{"compound": "InGaZnO4 with an amorphous structure", "system": "Ga atom (bonded to 4 O; 2.42 Å from the defect) at interstitial H (charge -1; as a hydroxyl; nearest metals Zn at 2.1 Å, Ga at 2.4 Å, In at 2.5 Å, Zn at 2.6 Å and Zn at 2.7 Å)", "method": "LAK on r²SCAN geometries", "remark": "such values missed their lab check; a learned potential made the glass; metals trap two of the electrons, and in HSE06 such forms are almost never as stable as charge +1; includes a lasting rearrangement of the glass", "C_Q (e²qQ/h) of ⁷¹Ga [MHz]": 12.0}